Simulation summary

When hexagonal Cr3Hf2Si (space group P6_3/mmc, no. 194) is calculated with SOGGA, the density of states within about 0.4 eV of the Fermi level is 0.922 states/eV per atom.

When the neutral In vacancy (V(In)) in hexagonal In3RhIr2Mg3 (space group P-62m, no. 189) (27-atom simulation cell) is calculated with HSE12, the density of states within about 0.4 eV of the Fermi level is 0.306 states/eV per atom.

When monoclinic ordered Sn0.125Si0.875 (space group P2_1/m, no. 11) is calculated with rev-vdW-DF2, the density of states within about 0.4 eV of the Fermi level is 0.126 states/eV per atom.

We ran DFT-PBEsol on WV2O5N (space group Cm) (middle pair) and found that its density of states within about 0.4 eV of the Fermi level is 0.471 states/eV per atom, its spin polarisation near the Fermi level is 57.57 %, its net spin moment of the cell is 5.89 μB and its largest spin moment on one atom is 1.141 μB.